Simulation summary

## tetragonal PaRe₂ in I4₁/amd, #141
PBEsol, quasi-harmonic to first order results
average linear thermal expansion coefficient at 300 K (PBEsol): 4.7 ppm/K
average αL (PBEsol, 300–1000 K): 4.9 ppm/K
mode-averaged Grüneisen parameter at 300 K calculated with the PBEsol functional: 1.48

## tetragonal NaAu₂Si₂ in I4/mmm, #139
PBEsol, quasi-harmonic to first order results
average linear thermal expansion coefficient at 300 K (PBEsol): 16.1 ppm/K
average αL (PBEsol, 300–1000 K): 16.9 ppm/K
mode-averaged Grüneisen parameter at 300 K calculated with the PBEsol functional: 2.01
αV BT (300 K, PBEsol): 4.23 MPa/K

## Mg2Ir5B2As in P4/mbm
PBEsol, quasi-harmonic to first order results
average linear thermal expansion coefficient at 300 K (PBEsol): 8.5 ppm/K
average αL (PBEsol, 300–1000 K): 9.2 ppm/K
mode-averaged Grüneisen parameter at 300 K calculated with the PBEsol functional: 2.07
αV BT (300 K, PBEsol): 5.79 MPa/K

## La4Sb3 in I-43d
PBEsol, quasi-harmonic to first order results
average linear thermal expansion coefficient at 300 K (PBEsol): 10.9 ppm/K
average αL (PBEsol, 300–1000 K): 11.4 ppm/K
mode-averaged Grüneisen parameter at 300 K calculated with the PBEsol functional: 1.45
αV BT (300 K, PBEsol): 1.93 MPa/K

## L12 LiAl₃
PBEsol, quasi-harmonic to first order results
average linear thermal expansion coefficient at 300 K (PBEsol): 18.9 ppm/K
mode-averaged Grüneisen parameter at 300 K calculated with the PBEsol functional: 1.58
αV BT (300 K, PBEsol): 3.64 MPa/K

## Tl2ThSnTe4 in C2/m
PBEsol, quasi-harmonic to first order results
average linear thermal expansion coefficient at 300 K (PBEsol): 19.2 ppm/K
mode-averaged Grüneisen parameter at 300 K calculated with the PBEsol functional: 1.58
αV BT (300 K, PBEsol): 1.86 MPa/K

## tetragonal Th₂MoC₂ in I4/mmm, #139
PBEsol, quasi-harmonic to first order results
average linear thermal expansion coefficient at 300 K (PBEsol): 4.1 ppm/K
average αL (PBEsol, 300–1000 K): 4.4 ppm/K
mode-averaged Grüneisen parameter at 300 K calculated with the PBEsol functional: 0.84

## NaCl-type ZrB
PBEsol, quasi-harmonic to first order results
average linear thermal expansion coefficient at 300 K (PBEsol): 5.8 ppm/K
average αL (PBEsol, 300–1000 K): 6.8 ppm/K
mode-averaged Grüneisen parameter at 300 K calculated with the PBEsol functional: 1.21

## MoBeB in I41md
PBEsol, quasi-harmonic to first order results
average linear thermal expansion coefficient at 300 K (PBEsol): 6.5 ppm/K
average αL (PBEsol, 300–1000 K): 8.3 ppm/K
mode-averaged Grüneisen parameter at 300 K calculated with the PBEsol functional: 1.66

## ScIr2P2 in P-3m1
PBEsol, quasi-harmonic to first order results
average linear thermal expansion coefficient at 300 K (PBEsol): 8.0 ppm/K
average αL (PBEsol, 300–1000 K): 8.7 ppm/K
mode-averaged Grüneisen parameter at 300 K calculated with the PBEsol functional: 1.68
αV BT (300 K, PBEsol): 3.99 MPa/K

## trigonal Al₄NbCN₄ in P3m1, #156
PBEsol, quasi-harmonic to first order results
average linear thermal expansion coefficient at 300 K (PBEsol): 3.8 ppm/K
average αL (PBEsol, 300–1000 K): 5.5 ppm/K
mode-averaged Grüneisen parameter at 300 K calculated with the PBEsol functional: 0.97
αV BT (300 K, PBEsol): 2.44 MPa/K

## tetragonal CaWO₄ in I4₁/a, #88
PBEsol, quasi-harmonic to first order results
average linear thermal expansion coefficient at 300 K (PBEsol): 13.0 ppm/K
average αL (PBEsol, 300–1000 K): 14.3 ppm/K
mode-averaged Grüneisen parameter at 300 K calculated with the PBEsol functional: 1.25
αV BT (300 K, PBEsol): 3.05 MPa/K
observed: linear thermal expansion coefficient = 14.1 10⁻⁶/K (scheelite, polycrystal, 298 to 1123 K, dilatometry), Grüneisen parameter = 1.13 (tetragonal, 295 K, Hill average of measured adiabatic single-crystal elastic constants)